{"formula": "beta-LAH(001) surface", "case": "7.8 Å thin film", "xc": "DFT-HSE06", "ionization energy [eV]": 7.29}
{"formula": "Cs₅CuBi₂(112̄0) surface", "sg": "R3̄m, No. 166", "case": "9.7 Å thin film", "xc": "DFT-HSE06", "ionization energy [eV]": 2.34}
{"formula": "In₂TeS(110) surface", "sg": "Pmn2₁, No. 31", "case": "15.6 Å thin film", "xc": "DFT-HSE06", "ionization energy [eV]": 5.29}
{"formula": "RbGeVCl₆(112̄0) surface", "sg": "P312, No. 149", "case": "13.0 Å thin film", "xc": "DFT (LDA)", "ionization energy [eV]": 4.95}
{"formula": "CsHSe(110) surface", "sg": "P2₁/m, No. 11", "case": "10.8 Å thin film", "xc": "DFT-PBEsol", "ionization energy [eV]": 4.23}
{"formula": "InGaAl₃Sb₅(010) surface", "sg": "Imm2, No. 44", "case": "4.4 Å thin film", "xc": "DFT-PBEsol", "ionization energy [eV]": 4.94}
{"formula": "BiSF", "sg": "P3m1, No. 156", "case": "nanosheet, 1L", "xc": "mBEEF", "remark": "doubtful", "ionization energy [eV]": 7.53}
{"formula": "RbLiWO4", "sg": "I-4", "case": "(100) surface, 5.8 Å film", "xc": "DFT-r2SCAN", "ionization energy [eV]": 6.85}
{"formula": "YAuO2", "sg": "P63/mmc", "case": "(10-10) surface, 9.2 Å film", "xc": "DFT-PBEsol", "ionization energy [eV]": 5.39}
{"formula": "elpasolite K₂NaCrF₆(110) surface", "case": "8.8 Å thin film", "xc": "HISS", "ionization energy [eV]": 8.18}
{"formula": "CdAlSbS(112̄0) surface", "sg": "R3m, No. 160", "case": "6.4 Å thin film", "xc": "DFT-HSE06", "ionization energy [eV]": 5.69}
{"formula": "CdHgTe2", "case": "(001) film, about 12 Å thick (on the ordered crystal's own axes), with S for the outermost Te", "xc": "HSE12s", "ionization energy [eV]": 5.29}
{"formula": "HgInPSe(112̄0) surface", "sg": "R3m, No. 160", "case": "10.5 Å thin film", "xc": "DFT-r2SCAN", "ionization energy [eV]": 5.55}
{"formula": "PdN₂O₆", "case": "neutral vacant O site (VO) (site 1 of 3) in a sheet, 36 atoms/cell", "xc": "DFT-r2SCAN", "remark": "doubtful", "ionization energy [eV]": 7.34}
{"formula": "CdZn₄Se₄Te(100) surface", "sg": "I4̄m2, No. 119", "case": "6.2 Å thin film", "xc": "DFT-HSE06", "ionization energy [eV]": 5.84}
{"formula": "KMoPO₅Cl(100) surface", "sg": "P4/nmm, No. 129", "case": "12.9 Å thin film", "xc": "DFT-r2SCAN", "ionization energy [eV]": 5.82}
{"formula": "Ba₃SiO(001) surface", "sg": "Pnma, No. 62", "case": "14.8 Å thin film", "xc": "DFT-HSE06", "ionization energy [eV]": 1.74}
{"formula": "Li₃Tl₂Br₅(010) surface", "sg": "C2/m, No. 12", "case": "8.3 Å thin film", "xc": "HISS", "ionization energy [eV]": 7.24}
{"formula": "GaAl₄PSb₄(100) surface", "sg": "Imm2, No. 44", "case": "4.3 Å thin film", "xc": "WC", "ionization energy [eV]": 5.17}
{"formula": "potassium azide(101̄0) surface", "sg": "R3̄m, No. 166", "case": "10.7 Å thin film", "xc": "DFT-HSE06", "ionization energy [eV]": 4.59}
{"formula": "ScTaO4", "sg": "Pmn21", "case": "(100) surface, 7.8 Å film", "xc": "DFT-r2SCAN", "ionization energy [eV]": 7.71}
{"formula": "Sc2S2BrI", "case": "sheet", "xc": "DFT-PBEsol", "remark": "doubtful", "ionization energy [eV]": 6.11}
{"formula": "CaPb₄S₅(100) surface", "sg": "Immm, No. 71", "case": "8.3 Å thin film", "xc": "DFT (LDA)", "ionization energy [eV]": 4.73}
{"formula": "CsRbAu₂(110) surface", "sg": "Amm2, No. 38", "case": "12.1 Å thin film", "xc": "DFT-HSE06", "ionization energy [eV]": 3.00}
{"formula": "RhClI₂", "sg": "C2/m, No. 12", "case": "nanosheet, 1L", "xc": "HSE06+D3", "ionization energy [eV]": 6.60}
{"formula": "beta-osmium tetraphosphide(001) surface", "sg": "P1̄, No. 2", "case": "11.7 Å thin film", "xc": "HISS", "ionization energy [eV]": 5.70}
{"formula": "In₂ZrF₆(010) surface", "sg": "C2/m, No. 12", "case": "11.6 Å thin film", "xc": "BEEF-vdW", "ionization energy [eV]": 6.76}
{"formula": "Ba₂HfO₄(001) surface", "sg": "I4/mmm, No. 139", "case": "20.0 Å thin film", "xc": "DFT-r2SCAN", "ionization energy [eV]": 3.83}
{"formula": "Bi₃InSb₂Te₉", "sg": "Cm, No. 8", "case": "nanosheet, 1L", "xc": "DFT (LDA)", "remark": "doubtful", "ionization energy [eV]": 5.34}
{"formula": "Sn₂Ge₃Te₅(010) surface", "sg": "Cm, No. 8", "case": "8.5 Å thin film", "xc": "DFT-PBEsol", "ionization energy [eV]": 4.54}
{"formula": "CuGeAsS", "sg": "R3m", "case": "(11-20) surface, 9.6 Å film", "xc": "DFT-HSE06", "ionization energy [eV]": 5.44}
{"formula": "SrSbAsO6", "sg": "P312", "case": "(11-20) surface, 10.2 Å film", "xc": "DFT-r2SCAN", "ionization energy [eV]": 7.48}